Na3Li12ScV15O48B (space group P1, no. 1); GGA-PBEsol; ΔE_f: -2.39 eV per atom
Cu5NaS3 (space group P6322, no. 182); r²SCAN; ΔE_f: -0.45 eV per atom
Ga6Au4Ni5 (space group I4/mmm, no. 139); r²SCAN; ΔE_f: -0.24 eV per atom
TiAuHg2 (space group P4/nmm); r²SCAN; ΔE_f: -0.14 eV per atom